Computed values

| formula | space group | case | functional | result |
|---|---|---|---|---|
| SnFe₂MgO₆ | R3, rhombohedral | at 600 K | r2SCAN+U | median phonon MFP for thermal transport 30 nm; median velocity of the phonons responsible for heat conduction 3.8 km s⁻¹; median relaxation time of heat-carrying phonons 6.5 ps |
| Ru₂CuSr₆O₁₂ | C2/m, monoclinic | at 300 K | r²SCAN | phononic part of the thermal conductivity 2.4 W/(m·K); monoisotopic lattice thermal conductivity 2.4 W/(m·K); lattice thermal conductivity including grain-boundary scattering (100 nm grains) 2.0 W/(m·K); lattice heat diffusivity 0.98 mm²/s; CV/V 2.50 MJ/(m³ K); anharmonic phonon linewidth as a percentage of phonon frequency (weighted by heat capacity) 3.9 |
| KVP2S7 | C2 | - | r2SCAN and HSE06 | C11 77.3 GPa; C12 14.2 GPa; C13 8.1 GPa; C22 50.1 GPa; C23 5.3 GPa; C33 23.0 GPa |
| Sn₅O₆ | P2₁/c, monoclinic | - | r2SCAN+rVV10 | √⟨u_a²⟩ of Sn at 298 K 0.102 Å; root-mean-square displacement of tin atoms along b at 298 K 0.090 Å; √⟨u_c²⟩ of Sn at 298 K 0.092 Å; √⟨u_a²⟩ of O at 298 K 0.117 Å; root-mean-square displacement of oxygen atoms along b at 298 K 0.108 Å; √⟨u_c²⟩ of O at 298 K 0.096 Å |